With HSE, we obtain for a defect pair of P at the Si position and As at the Si position in α-quartz silica in P3221 (charge +1, spin 1/2, about C1 symmetry, nucleus: O with 1 Si at 1.65 Å and 1 As at 1.72 Å, 1.72 Å from the atom with the most spin) (remark: this charge is never the stable one) an oxygen-17 hyperfine interaction tensor eigenvalue closest to zero of -39.3 MHz, an oxygen-17 hyperfine interaction tensor eigenvalue with the middle absolute value of -39.5 MHz, a largest-magnitude principal value of the ¹⁷O hyperfine tensor of -66.8 MHz and a core spin-polarisation contribution to A_iso(¹⁷O) of 5.80 MHz.

Calculations on a vacancy of O next to a vacancy of O in wurtzite ZnO in P63mc (charge +1, spin 1/2, about C1 symmetry, nucleus: O with 4 Zn at 1.93 to 2.01 Å, 3.22 Å from the atom with the most spin) with HSE (remark: this charge is never the stable one) yield an oxygen-17 hyperfine interaction tensor eigenvalue closest to zero of -16.1 MHz, an oxygen-17 hyperfine interaction tensor eigenvalue with the middle absolute value of -16.1 MHz, a largest-magnitude principal value of the ¹⁷O hyperfine tensor of -28.7 MHz and a core spin-polarisation contribution to A_iso(¹⁷O) of 3.15 MHz.

With HSE, we obtain for a defect pair of the O vacancy and the O vacancy in ferroelectric orthorhombic hafnia (charge -1, spin 1/2, on the O site with 4 Hf at a mean 2.18 Å and the O site with 4 Hf at a mean 2.18 Å, about C1 symmetry, nucleus: O with 3 Hf at 2.02 to 2.16 Å, 3.59 Å from the atom with the most spin) (remark: this charge is never the stable one; the electron may be partly the host's own) an oxygen-17 hyperfine interaction tensor eigenvalue closest to zero of -9.31 MHz, an oxygen-17 hyperfine interaction tensor eigenvalue with the middle absolute value of -9.39 MHz, a largest-magnitude principal value of the ¹⁷O hyperfine tensor of -18.3 MHz and a core spin-polarisation contribution to A_iso(¹⁷O) of 2.09 MHz.

Calculations on a vacancy of O in HfZrO4 in Pc (polar orthorhombic phase, Hf and Zr in alternate (001) planes, charge +1, spin 1/2, on the O site with 1 Hf and 2 Zr at a mean 2.11 Å, about C1 symmetry, nucleus: O with 2 Zr at 2.11 to 2.36 Å and 2 Hf at 2.18 to 2.19 Å, 4.5 Å from the atom with the most spin) with HSE yield an oxygen-17 hyperfine interaction tensor eigenvalue closest to zero of -6.41 MHz, an oxygen-17 hyperfine interaction tensor eigenvalue with the middle absolute value of -6.59 MHz, a largest-magnitude principal value of the ¹⁷O hyperfine tensor of -18.0 MHz and a core spin-polarisation contribution to A_iso(¹⁷O) of 2.48 MHz.

With HSE, we obtain for As on Al's site in α-Al2O3 in R-3c (charge -3, spin 1/2, about C1 symmetry, nucleus: O with 4 Al at 1.82 to 2.02 Å, 2.82 Å from the atom with the most spin) (remark: this charge is never the stable one) an oxygen-17 hyperfine interaction tensor eigenvalue closest to zero of -24.5 MHz, an oxygen-17 hyperfine interaction tensor eigenvalue with the middle absolute value of -25.1 MHz, a largest-magnitude principal value of the ¹⁷O hyperfine tensor of -40.0 MHz and a core spin-polarisation contribution to A_iso(¹⁷O) of 3.27 MHz.

Calculations on N on O's site next to Zn on Ga's site in InGaZnO4 in P2/m (Ga and Zn ordered in rows, charge +3, spin 1/2, on the O site with 1 Ga and 3 In at a mean 2.15 Å, about C1 symmetry, nucleus: O with 1 N at 1.34 Å, 1 Zn at 2.10 Å and 1 In at 2.32 Å, 1.34 Å from the atom with the most spin) with HSE yield an oxygen-17 hyperfine interaction tensor eigenvalue closest to zero of 12.3 MHz, an oxygen-17 hyperfine interaction tensor eigenvalue with the middle absolute value of 14.6 MHz, a largest-magnitude principal value of the ¹⁷O hyperfine tensor of -84.9 MHz and a core spin-polarisation contribution to A_iso(¹⁷O) of 25.4 MHz.

With HSE, we obtain for Al on Zr's site in monoclinic ZrO2 in P21/c (charge +1, spin 1, about C1 symmetry, nucleus: O with 3 Zr at 2.05 to 2.17 Å, 4.71 Å from the atom with the most spin) (remark: a lower, rearranged state exists) an oxygen-17 hyperfine interaction tensor eigenvalue closest to zero of 0.54 MHz, an oxygen-17 hyperfine interaction tensor eigenvalue with the middle absolute value of 0.69 MHz, a largest-magnitude principal value of the ¹⁷O hyperfine tensor of -16.2 MHz and a core spin-polarisation contribution to A_iso(¹⁷O) of 4.71 MHz.